{"compound": "InAuMg₆", "space_group": "P6̄m2", "method": "r²SCAN", "states at Fermi level with spin-orbit coupling [per eV per atom]": 0.29}
{"compound": "β-Sb₂Te₃", "space_group": "C2/m", "method": "r2SCAN+rVV10", "states at Fermi level with spin-orbit coupling [per eV per atom]": 0.29}